Calculated properties

[r²SCAN] fluorinated m-HfO₂(-111) slab with F coverage of 18.3 nm⁻², one impact of a neutral 5 eV F atom, incident along the normal, on a line that passes 1.14 Å from F 1.0 Å above the top and 1.30 Å from Hf 0.5 Å below the top, slab at 0 K, at the moment of the greatest force on the projectile (remark: not checked against measurements; one trajectory, not a mean): potential energy (relative to the slab at rest and the projectile far away) = 1.18 eV
[HSE06 on r²SCAN geometries] amorphous In-Ga-Zn-O (In:Ga:Zn = 5:1:6), In atom (bonded to 5 O at 2.05 to 2.44 Å), melt-quench model no. 2, without defects (remark: such values missed their lab check, which had only other elements; a learned potential made the glass): quadrupole coupling C_Q of ¹¹⁵In = 269 MHz
[GGA-PBEsol] single Zr vacancy at the mixed Si/Zr-terminated Zr₂Si(211) surface (CuAl₂ type), bulk-terminated, minimum-surface-energy termination (remark: the same calculation in r2SCAN missed its lab check on pure metals' adatoms; its lowest form is Si vacancy plus Si on Zr's site; this ideal face wouldn't be stable in equilibrium): migration barrier (along [-111]) = 2.36 eV, activation energy of diffusion, formation plus migration (along [-111], stoichiometric crystal at 300 °C) = 2.71 eV, migration barrier counted from the lowest metastable state on its path (along [-111]) = 1.96 eV
[PBE0-D3(BJ)//ωB97X-D3(BJ)] gas-phase dissociation SnMe3(dmae) → SnMe3 + dmae, dmae: 2-dimethylaminoethoxo (remark: not checked against measurements): bond dissociation energy at 0 K = 3.33 eV
[r²SCAN+rVV10] superlattice of alternating (001) layers of anatase TiO₂ and HfO₂, 3 and 1 cation planes in turn, stress-free, space group C2, the ideal anatase cell's axes a ≤ b (remark: not checked against measurements; functionals disagree on whether it's polar; the cell is polar, so this may be a frozen ferroelectric's response; its symmetry isn't settled): ionic polarization from formal charges = 3.1 μC/cm²
[transition-state theory on rev-vdW-DF2//r²SCAN+rVV10] clean (111) facet of Cu, reaction IiPr → C9H15N2* + H* (by C-H scission; IiPr = 1,3-diisopropylimidazol-2-ylidene), 1.48 nm² periodic slab, gas held at 10 Pa (remark: this method missed its lab check on sticking probabilities): Arrhenius activation energy of the reaction from the adsorbed state (250 °C) = 1.29 eV, log10 of the rate constant of the reaction from the adsorbed state in s⁻¹ (250 °C) = 0.1, log10 of the reverse rate constant in s⁻¹ (250 °C) = 6.6, log10 of the reaction probability per collision (250 °C) = -0.2
[RPBE//rev-vdW-DF2] N(CH₃)₂ ligand loss from adsorbed Al(N(CH₃)₂)(acac) giving surface-bound Al(acac) and N(CH₃)₂ species on RhAl(110) (Al/Rh-terminated), acac: acetylacetonate: activation barrier from the adsorbed reactant = 0.78 eV
[r²SCAN] wurtzite ZnO [P63mc], Se on O's site, neutral: on-site force constant of Se (softest direction) = 13.3 eV/Å², on-site force constant of Se (intermediate direction) = 13.5 eV/Å², on-site force constant of Se (stiffest direction) = 13.5 eV/Å²
[RPBE//rev-vdW-DF2] Rh(cyclo[CH2CHCHCHCHCH])(EtCp) adsorbed on Rh(211) (remark: the same calculation in rev-vdW-DF2 missed its lab check; a bond is so stretched that an adsorbate may be little more than its pieces; some starts fell apart, so it may be short-lived): formation energy (against Rh(s), CH4(g) and H2(g)) = 13.69 eV
[LAK on r²SCAN geometries] amorphous In-Ga-Zn oxide (In:Ga:Zn = 1:2:1), Ga atom (bonded to 4 O; 3.47 Å from the defect) at interstitial H (charge -1; as H on metal; nearest metals Ga at 1.7 Å, In at 2.1 Å, In at 2.4 Å, Zn at 2.8 Å and In at 3.0 Å) (remark: such values missed their lab check; a learned potential made the glass; usually not the lowest form at this charge; includes a lasting rearrangement of the glass): quadrupole coupling C_Q of ⁷¹Ga = 18.5 MHz
[r²SCAN+rVV10] Y₂Si₂O₇ in non-crystalline form, reaction Y-O + HF → Y-F + H-O of one molecule with one Y-O bond, for one 2.22 Å Y–O linkage taken as typical, its attacked Y having 7 bonds to O and its outgoing O having 1 to Si and 2 to Y, at 100° and 131° to the linkage (remark: a learned potential made the glass; other bonds change too; the molecule falls apart with no barrier; the attacked bond doesn't fully break): zero-point correction to the reaction energy (from the free gas and the empty glass) = 0.13 eV
[HSE06 ΔSCF on r²SCAN geometries] amorphous InGaZnO4 (cooled at 270 K/ps), In atom (with a share of the trapped electrons; neighbours O at 2.08, 2.11 and 2.21 Å; nearest metal Ga at 2.74 Å; 1.24 Å from the defect) at an O vacancy (charge 0; the missing O was bonded to 1 In, 2 Ga and 1 Zn; nearest metals In at 1.2 Å, Ga at 1.7 Å, Ga at 2.3 Å, Zn at 2.6 Å and In at 3.6 Å) (remark: not checked against measurements; a learned potential made the glass): core-level In 3d binding-energy shift (relative to its element's mean in the defect-free film) = -0.23 eV
[PBEsol on HSE06 geometries] HfO2/nitrided SiO2 on Si(001), model's 2 O atoms bonded to two Si and one Hf in the amorphous SiO2 on the channel's lower face in a stack (remark: atoms' shifts narrowly missed their lab check; one small model of the interface; includes this model's interface dipole): mean initial-state O 1s binding-energy shift (relative to the mean line inside the amorphous SiO2 on the channel's upper face) = 1.06 eV, lowest initial-state O 1s binding-energy shift (relative to the mean line inside the amorphous SiO2 on the channel's upper face) = 0.94 eV, highest initial-state O 1s binding-energy shift (relative to the mean line inside the amorphous SiO2 on the channel's upper face) = 1.19 eV
[r²SCAN-D4//ωB97X-D3(BJ)] gas-phase dissociative ionization e⁻ + YMeCl2 → YMeCl + Cl⁺ + 2 e⁻ (remark: not checked against measurements): thermochemical threshold energy at 0 K = 18.35 eV
[ωB97M-V//ωB97X-D3(BJ)] the gas-phase ligand exchange Hf(CH3O)4 + Si2H6 → HfH(CH3O)3 + CH3OSiH2SiH3 (remark: not checked against measurements): reaction enthalpy at 298 K = 77.0 kJ/mol, Gibbs energy of reaction at 100 °C and 1 bar = 69.2 kJ/mol, Gibbs energy of reaction at 200 °C and 1 bar = 66.2 kJ/mol, Gibbs energy of reaction at 300 °C and 1 bar = 63.0 kJ/mol, Gibbs energy of reaction at 400 °C and 1 bar = 59.6 kJ/mol
[DD-PBE0 on HSE06 geometries] 4H-SiC [P6₃mc], complex of a P substitutional on Si and a C vacancy (P_Si–V_C), 4H polytype, charge 0, spin 1/2, on the quasi-cubic site of C and the quasi-cubic site of Si, about Cs symmetry, nucleus: Si with 4 C at 1.88 to 1.89 Å, 3.06 Å from the atom with the most spin, mean of 2 alike (remark: the isotropic part lacks core polarization): isotropic ²⁹Si hyperfine coupling a = -30.7 MHz, axial ²⁹Si hyperfine coupling b (A∥ = a + 2b) = -2.24 MHz
[r²SCAN] Mo [Im-3m], unsupported 1.12-nm-thick nanosheet with (110) faces, made, 5 atomic planes, ordered array of 7.1 F adatoms per nm² on the upper surface: relaxed interlayer spacing (layers 1 and 2 from the top) = 2.175 Å, relaxed interlayer spacing (layers 2 and 3 from the top) = 2.245 Å, relaxed interlayer spacing (layers 3 and 4 from the top) = 2.246 Å
[scalar-relativistic ωB97M-V] two-atom system of uncharged Ar and I in free space, lowest state found, E(AB) − E(A) − E(B) (remark: not checked against measurements): interaction energy (0.6 Å apart) = 1000.7 eV, interaction energy (0.7 Å apart) = 603.2 eV, interaction energy (0.8 Å apart) = 386.9 eV, interaction energy (0.9 Å apart) = 260.3 eV, interaction energy (1 Å apart) = 179.7 eV, interaction energy (1.1 Å apart) = 125.5 eV
[PBE0-D3(BJ)//ωB97X-D3(BJ)] gas-phase dissociative electron attachment e⁻ + SiMe3(SMe) → SiMe3⁻ + SMe (remark: not checked against measurements): thermochemical threshold energy at 0 K = 3.02 eV
[PBEsol ΔSCF on r²SCAN+rVV10 geometries] uncovered (0001) face of ruthenium, surface Ru atom (bonded to 9 Ru, and to Al of the adsorbate; level with the adsorbate-free surface's top heavy atom; one of 2 alike) beside reacted AlMe2(OiPr) (split into C4H10AlO (on Ru) and CH3 (on Ru)), coverage = 0.99/nm2 (remark: its lab check passed, but had no case like this; other products may be lower): core-level Ru 3d5/2 binding energy (from the Fermi level, calibrated to one measured line) = 279.56 eV, core-level Ru 3d5/2 binding-energy shift (relative to the substrate's own line) = -0.43 eV
[detailed balance with unit sticking on r²SCAN+rVV10//rev-vdW-DF2] CH₃Cl* on Si-terminated HfSi(210) (cell axes b < c < a) (remark: the same calculation in rev-vdW-DF2 missed its lab check on binding energies): log10 of the desorption rate constant in s⁻¹ (200 °C) = 6.7, log10 of the desorption rate constant in s⁻¹ (300 °C) = 8.1, log10 of the desorption rate constant in s⁻¹ (400 °C) = 9.1
[r²SCAN+rVV10//rev-vdW-DF2] reaction HCl* → Cl* + H* on Si-terminated tetragonal MoSi2(112) precovered with 8.1 Cl per nm², supercell area of 1.24 nm² (remark: the same calculation in rev-vdW-DF2 missed its lab check on clean surfaces' barriers; the layer has a lower arrangement that the search missed; the surface itself rearranges; counts from the reactant's rearranged layer; the top may be too high, as its layer is in a higher form than the reactant's; may include a further rebuilding of the surface): energy of the transition state relative to the gas-phase reactant = 0.53 eV, energy of the transition state less that on the clean surface, both relative to the gas = 0.58 eV
[DD-PBE0 on HSE06 geometries] beta-Si₃N₄ [P6₃/m], complex of a B substitutional on Si and a P substitutional on Si (B_Si–P_Si), charge +1, spin 1/2, about C1 symmetry, nucleus: Si with 4 N at 1.71 to 1.82 Å, 1.82 Å from the atom with the most spin: net spin on the atom (in its Voronoi cell) = 0.001 electrons
[DD-PBE0 on HSE06 geometries] w-AlN, complex of a H interstitial and a H interstitial (Hᵢ–Hᵢ), charge -1, spin 1/2, about C3v symmetry, nucleus: H with 3 Al at 2.00 to 2.01 Å, 3 N at 2.14 Å and 1 H at 2.22 Å, part of the defect and with the most spin (remark: this charge is never the stable one): isotropic ¹H hyperfine coupling a = 1088 MHz, axial ¹H hyperfine coupling b (A∥ = a + 2b) = 1.49 MHz, net spin on the atom (in its Voronoi cell) = 0.511 electrons
[ωB97M-V//r²SCAN+rVV10] rutile SnO₂(110) fluorinated to a coverage of 9.3 F atoms/nm², reaction Sn(CH3)* + F* + Al(CH3)3(g) → Sn(CH3)2* + AlF(CH3)2(g) at a top Sn atom (originally bonded to 5 O and 1 F), 1.29 nm² supercell (remark: not checked against measurements; a state may be metastable; sensitive to the slab's thickness): reaction energy of the ligand's uptake = 1.33 eV
[transition-state theory on HSE06-D3(BJ)//r²SCAN+rVV10] dehydrated amorphous SiO₂ with 1.4 free OH groups per nm² and strained, exposed Si atoms, MoO2Cl2 adsorbed on a full inhibitor layer of butanethiol (bound by BuSH → C4H9S* + H*; 0.7 per nm²), 1.45 nm² periodic slab, gas held at 10 Pa (remark: not checked against measurements; one patch of a glass that a learned potential made; the slab has a lower form; with estimated vibrations): log10 of the equilibrium fractional coverage by the intact molecule, ignoring reactions (400 °C) = -7.3
[r²SCAN+rVV10//rev-vdW-DF2] SiH₃ on Si-terminated C54 TiSi₂(111) with 8.8 preadsorbed Br atoms per nm², supercell area of 1.36 nm² (remark: the same calculation in rev-vdW-DF2 missed its lab check on clean surfaces; the surface itself rearranges; an adsorbed state may be short-lived; the layer has a lower arrangement that the search missed; the search may have missed a lower arrangement of the layer; may include a further rebuilding of the surface; the layer is metastable): formation energy (against SiH4(g) and H2(g)) = 0.56 eV, change in adsorption energy from the clean surface (positive if weaker) = 0.99 eV
[r²SCAN] Cu-site Si at the symmetric tilt grain boundary with (112) boundary plane and [1-10] tilt axis in θ-CuAl₂, substituted for the most compressed Cu atom, one solute atom per 0.83 nm² of grain boundary (remark: not checked against measurements): segregation energy from a substitutional site in bulk CuAl2 (negative if bound) = 0.46 eV
[r²SCAN] amorphous In-Zn-O with In:Zn = 1:1, O atom (bonded to 1 In and 3 Zn; 3.66 Å from the defect) at interstitial H (charge +1; as a hydroxyl; nearest metals Zn at 2.4 Å, In at 2.5 Å, Zn at 2.6 Å, In at 2.6 Å and In at 2.7 Å) (remark: not checked against measurements; a learned potential made the glass; without the cell's charged background, about 0.2 eV higher per unit of positive charge; with the core hole its sign may differ): initial-state O 1s binding-energy shift (relative to its element's mean in the defect-free film) = 0.06 eV, initial-state O 1s binding-energy shift (relative to the same atom without the defect) = 0.02 eV
[r²SCAN+rVV10] 2H-WS₂, I substitutional on S (I_S) (remark: this charge state isn't settled): Bader charge of the I atom (defect charge -1) = -0.21 e
[PBE0-D3(BJ)//ωB97X-D3(BJ)] reaction TaO(OH)(g) → Ta(OH)(g) + O(g) (remark: not checked against measurements): bond dissociation energy at 0 K = 8.10 eV
[r²SCAN+rVV10//rev-vdW-DF2] ScSi [Cmcm], (130) surface, outer planes as cut: Si/Sc/Sc/Si at depths of 0.0/0.4/0.8/1.2 Å, axes: 4.0 × 9.9 × 3.7 Å (remark: not checked against measurements): work function = 4.1 eV